First-principles data

[r2SCAN+rVV10] orthorhombic Cs₂PtCl₃F (Amm2): Cs 5p PDOS per atom integrated over occupied states = 6.0, cesium 5p band centre (filled states only, valence band top at zero) = -7.07 eV, Pt 5d PDOS per atom integrated over occupied states = 8.5, platinum 5d band centre (filled states only, valence band top at zero) = -1.41 eV, Cl 3p PDOS per atom integrated over occupied states = 5.5, chlorine 3p band centre (filled states only, valence band top at zero) = -2.67 eV
[DFT (r2SCAN)] cubic RbCaCoH₆ (F-43m): Rb 4p PDOS per atom integrated over occupied states = 6.0, rubidium 4p band centre (filled states only, valence band top at zero) = -9.52 eV, Co 3d PDOS per atom integrated over occupied states = 8.0, cobalt 3d band centre (filled states only, valence band top at zero) = -0.61 eV, H 1s PDOS per atom integrated over occupied states = 1.4, hydrogen 1s band centre (filled states only, valence band top at zero) = -2.41 eV